a free-standing (010) film of 6 cation layers cut from non-polar orthorhombic (Pbcn) HfO2, indexed on a 4.9 × 5.7 × 5.2 Å cell, with 2 H2O taken up on each face per 25 Å² cell / r2SCAN+rVV10 (remark: not checked against measurements; it may have no barrier to the lower form; sensitive to the arrangement of H; only metastable) / layer-averaged bond length for cation layer 1 (layer 1 at the face with the higher vacuum level) 2.081 Å / layer-averaged bond length for cation layer 2 (layer 1 at the face with the higher vacuum level) 2.081 Å / layer-averaged bond length for cation layer 3 (layer 1 at the face with the higher vacuum level) 2.081 Å / layer-averaged bond length for cation layer 4 (layer 1 at the face with the higher vacuum level) 2.081 Å / layer-averaged bond length for cation layer 5 (layer 1 at the face with the higher vacuum level) 2.081 Å / layer-averaged bond length for cation layer 6 (layer 1 at the face with the higher vacuum level) 2.081 Å